With DFT (r2SCAN), we obtain for AlSiCN (No. 26) a formation enthalpy of -0.94 eV atom⁻¹.
With DFT (r2SCAN), we obtain for SrLa2Al2TiO9 (No. 158) a formation enthalpy of -3.56 eV atom⁻¹.
With DFT (r2SCAN), we obtain for Mn2CoAs3 (No. 164) a formation enthalpy of -0.37 eV atom⁻¹.
With DFT (r2SCAN), we obtain for In3GaO6 (No. 62) a formation enthalpy of -1.87 eV atom⁻¹.
With r2SCAN+rVV10, we obtain for Na3Al13Te20 (No. 146) a formation enthalpy of -0.61 eV atom⁻¹.
With DFT (r2SCAN), we obtain for Ir8O (No. 164) a formation enthalpy of 0.21 eV atom⁻¹.
Calculations on aluminum phosphide (No. 203) with DFT (r2SCAN) yield a formation enthalpy of -0.39 eV atom⁻¹. When AlP (F-43m) is measured, the formation enthalpy is -166.5 kJ/mol (single crystal, 298 K).
With hybrid DFT (HSE06), we obtain for Mg7RuMo16O56 (No. 1) a formation enthalpy of -2.05 eV atom⁻¹.
Calculations on yttrium orthoaluminate (No. 62) with SCAN yield a formation enthalpy of -3.68 eV atom⁻¹. In experiments on it, the formation enthalpy is -1813.4 kJ/mol (perovskite, 298 K).
With DFT (r2SCAN), we obtain for MgNb4O8 (No. 216) a formation enthalpy of -2.59 eV atom⁻¹.
With rev-vdW-DF2, we obtain for Ba2HfSe2S2 (I4/mmm) a formation enthalpy of -1.99 eV atom⁻¹.
Calculations on Mg8Ni3CdSb3Te6 (No. 156) with DFT (r2SCAN) yield a formation enthalpy of -0.70 eV atom⁻¹.
With DFT (r2SCAN), we obtain for AgPo (No. 194) a formation enthalpy of 0.04 eV atom⁻¹.
With r2SCAN+rVV10, we obtain for LiMgVO4 (Cmcm) a formation enthalpy of -2.77 eV atom⁻¹.
With hybrid DFT (HSE06), we obtain for Mg3ZnO4 (No. 12) a formation enthalpy of -2.43 eV atom⁻¹.
Calculations on In34WN36 (P3) with DFT (r2SCAN) yield a formation enthalpy of -0.10 eV atom⁻¹.
Calculations on Cs4BaCaH8 (No. 129) with DFT (r2SCAN) yield a formation enthalpy of -0.41 eV atom⁻¹.
With DFT (r2SCAN), we obtain for Ta4BeSi3As4 (No. 6) a formation enthalpy of -0.42 eV atom⁻¹.
Calculations on Nb2Mo4PdHg5C4 (No. 166) with DFT (r2SCAN) yield a formation enthalpy of -0.13 eV atom⁻¹.
With DFT (r2SCAN), we obtain for Zr5Ti7O24 (Pc) a formation enthalpy of -3.49 eV atom⁻¹.
Calculations on AuReO4 (Cmcm) with DFT (r2SCAN) yield a formation enthalpy of -1.20 eV atom⁻¹.
With r2SCAN+rVV10, we obtain for VMnP (No. 129) a formation enthalpy of -0.74 eV atom⁻¹.
Calculations on LaNb3O9 (No. 51) with DFT (PBEsol) yield a formation enthalpy of -2.93 eV atom⁻¹.
Calculations on CsRb5BaBi4Zr4O18 (No. 10) with DFT (r2SCAN) yield a formation enthalpy of -2.39 eV atom⁻¹.
Calculations on Sr4YCuFe3O11 (No. 107) with DFT (r2SCAN) yield a formation enthalpy of -2.47 eV atom⁻¹.
With DFT (PBEsol), we obtain for Ba6Sr4La2Cu3O6N6 (Immm) a formation enthalpy of -1.56 eV atom⁻¹.
With r2SCAN+rVV10, we obtain for Cs5BiHfO3 (Cmc21) a formation enthalpy of -1.75 eV atom⁻¹.
With r2SCAN+rVV10, we obtain for tetragonal cesium azide a formation enthalpy of -0.25 eV atom⁻¹. Measurements on it find a formation enthalpy of -9.92 kJ/mol.
Calculations on SrMgPF (No. 129) with hybrid DFT (HSE06) yield a formation enthalpy of -2.18 eV atom⁻¹.
With DFT (r2SCAN), we obtain for BeIn2SiS4 (No. 2) a formation enthalpy of -0.72 eV atom⁻¹.
With DFT (r2SCAN), we obtain for Ho3Ir (Pnma) a formation enthalpy of -0.67 eV atom⁻¹.
With DFT (r2SCAN), we obtain for Zr5N6 (C2/m) a formation enthalpy of -1.79 eV atom⁻¹.